Simulation summary

Task: estimate the LDA result for La<sub>3</sub>LuMg<sub>4</sub> [P4/mmm].
Answer: electronic DOS in a window of about ±0.2 eV centered on the Fermi energy 0.997 states/eV per atom

Task: estimate the vdW-DF2 result for KAgCrO4 [I-4].
Answer: electron band mass 1.44 m0

Task: estimate the SevenNet-l3i5 (machine-learned potential) result for NbNi3 [P63/mmc].
Answer: Voigt–Reuss–Hill shear modulus 40.33 GPa, Young's modulus (Voigt–Reuss–Hill average) 113.5 GPa, structural energy difference relative to the I4/mmm form 23.21 meV/atom, Poisson's ratio from the Hill-averaged bulk and shear moduli 0.408, isotropic aggregate V<sub>P</sub> 5.351 km s⁻¹ and transverse sound velocity v<sub>t</sub> of the polycrystalline aggregate 2.113 km s⁻¹

Q: What does optB88-vdW give for C<sub>6</sub>H<sub>6</sub>IP [P2<sub>1</sub>/m]?
A: The volume per atom is 12.9 Å3/atom.